Simulation summary

1. Cu2HgSnSe3S in Cm: r2SCAN rms atomic displacement of copper per Cartesian direction at 0 K 0.055 Å, rms atomic displacement of mercury per Cartesian direction at 0 K 0.045 Å, rms atomic displacement of tin per Cartesian direction at 0 K 0.039 Å, rms atomic displacement of selenium per Cartesian direction at 0 K 0.044 Å, rms atomic displacement of sulfur per Cartesian direction at 0 K 0.052 Å
2. K2Na3P3O10 in C2/c: r2SCAN rms atomic displacement of potassium per Cartesian direction at 0 K 0.063 Å, rms atomic displacement of sodium per Cartesian direction at 0 K 0.068 Å, rms atomic displacement of phosphorus per Cartesian direction at 0 K 0.045 Å, rms atomic displacement of oxygen per Cartesian direction at 0 K 0.064 Å
3. Sr2FeF6 in P2_1/c: r2SCAN+U rms atomic displacement of strontium per Cartesian direction at 0 K 0.043 Å, rms atomic displacement of iron per Cartesian direction at 0 K 0.045 Å, rms atomic displacement of fluorine per Cartesian direction at 0 K 0.066 Å
4. DyGaO3 in Pnma: r2SCAN rms atomic displacement of dysprosium per Cartesian direction at 0 K 0.030 Å, rms atomic displacement of gallium per Cartesian direction at 0 K 0.035 Å, rms atomic displacement of oxygen per Cartesian direction at 0 K 0.053 Å
5. Zn2Ge3O8 in C2/m: r2SCAN rms atomic displacement of zinc per Cartesian direction at 0 K 0.041 Å, rms atomic displacement of germanium per Cartesian direction at 0 K 0.033 Å, rms atomic displacement of oxygen per Cartesian direction at 0 K 0.050 Å
6. TiRuP in P-62m: r2SCAN rms atomic displacement of titanium per Cartesian direction at 0 K 0.044 Å, rms atomic displacement of ruthenium per Cartesian direction at 0 K 0.035 Å, rms atomic displacement of phosphorus per Cartesian direction at 0 K 0.044 Å
7. Li4Y3BiSe8 in R-3m: r2SCAN rms atomic displacement of lithium per Cartesian direction at 0 K 0.122 Å, rms atomic displacement of yttrium per Cartesian direction at 0 K 0.042 Å, rms atomic displacement of bismuth per Cartesian direction at 0 K 0.036 Å, rms atomic displacement of selenium per Cartesian direction at 0 K 0.044 Å
8. Cu2InO4 in I4_1/a: r2SCAN rms atomic displacement of copper per Cartesian direction at 0 K 0.037 Å, rms atomic displacement of indium per Cartesian direction at 0 K 0.034 Å, rms atomic displacement of oxygen per Cartesian direction at 0 K 0.053 Å
9. AgBO2 in I-42d: r2SCAN rms atomic displacement of silver per Cartesian direction at 0 K 0.040 Å, rms atomic displacement of boron per Cartesian direction at 0 K 0.051 Å, rms atomic displacement of oxygen per Cartesian direction at 0 K 0.053 Å
10. Sr2LaCu2GaO7 in Ima2: r2SCAN rms atomic displacement of strontium per Cartesian direction at 0 K 0.041 Å, rms atomic displacement of lanthanum per Cartesian direction at 0 K 0.032 Å, rms atomic displacement of copper per Cartesian direction at 0 K 0.039 Å, rms atomic displacement of gallium per Cartesian direction at 0 K 0.038 Å, rms atomic displacement of oxygen per Cartesian direction at 0 K 0.060 Å
11. TaPtAl in F-43m: r2SCAN rms atomic displacement of tantalum per Cartesian direction at 0 K 0.027 Å, rms atomic displacement of platinum per Cartesian direction at 0 K 0.027 Å, rms atomic displacement of aluminum per Cartesian direction at 0 K 0.047 Å
12. Mg2HgZn2Se5 in I-4m2: r2SCAN+rVV10 rms atomic displacement of magnesium per Cartesian direction at 0 K 0.060 Å, rms atomic displacement of mercury per Cartesian direction at 0 K 0.047 Å, rms atomic displacement of zinc per Cartesian direction at 0 K 0.050 Å, rms atomic displacement of selenium per Cartesian direction at 0 K 0.045 Å
13. Hf2ZrN2 in R-3m: r2SCAN rms atomic displacement of hafnium per Cartesian direction at 0 K 0.027 Å, rms atomic displacement of zirconium per Cartesian direction at 0 K 0.031 Å, rms atomic displacement of nitrogen per Cartesian direction at 0 K 0.051 Å
14. Ba6Te5S in C2/m: r2SCAN+rVV10 rms atomic displacement of barium per Cartesian direction at 0 K 0.042 Å, rms atomic displacement of tellurium per Cartesian direction at 0 K 0.042 Å, rms atomic displacement of sulfur per Cartesian direction at 0 K 0.062 Å
15. CaGaO(BO3) in Ccc2: r2SCAN rms atomic displacement of calcium per Cartesian direction at 0 K 0.048 Å, rms atomic displacement of gallium per Cartesian direction at 0 K 0.039 Å, rms atomic displacement of boron per Cartesian direction at 0 K 0.055 Å, rms atomic displacement of oxygen per Cartesian direction at 0 K 0.061 Å
16. rock-salt ZrC: r2SCAN rms atomic displacement of zirconium per Cartesian direction at 0 K 0.030 Å, rms atomic displacement of carbon per Cartesian direction at 0 K 0.053 Å